Within LDA, FeRuSi2 (space group P4/mmm) is found to have an atomic volume of 11.2 Å^3/atom.
ZnBa$_{2}$ (space group C2/m) was studied in WC, where its electronic density of states near the Fermi level (within about 0.4 eV) equals 0.875 states/eV per atom.
WZrNb (space group Imma) was studied in HSE06, where its atomic volume equals 19.1 Å^3/atom.
Within MACE-MPA-0 (machine-learned potential), In$_{3}$MgO (space group Pm$\bar{3}$m) (same cell size and shape as MgY$_{3}$O) is found to have a min. optical phonon freq. at Γ (imag. as negative) of -73.68 cm-1.
Within HSE06, Ga$_{3}$N$_{2}$As (space group P3m1) is found to have an electronic density of states near the Fermi level (within about 0.2 eV) of 0.066 states/eV per atom.
Within PBEsol, ZnAl6SiN8 (space group P-42m) (remark: without LO-TO splitting) is found to have a top zone-centre optical mode of 842 cm-1.
Within vdW-DF3-opt2, PtRh$_{2}$Mo$_{3}$ (space group P$\bar{6}$m2) is found to have a single-crystal elastic constant C33 of 522.7 GPa, a single-crystal elastic constant C44 of 136.4 GPa, an isotropic Poisson ratio (VRH) of 0.329, a longitudinal sound speed in the polycrystalline material of 5.731 km/s, a polycrystalline transverse sound velocity of 2.896 km/s and a θ$_{D}$^el of 394.1 K.
Zn$_{4}$Hg$_{2}$S$_{5}$Se (space group R3m) (biaxially strained by -1% in the (0001) plane) was studied in PET-OMat-S (machine-learned potential) (remark: without LO-TO splitting), where its top zone-centre optical mode equals 322 cm-1.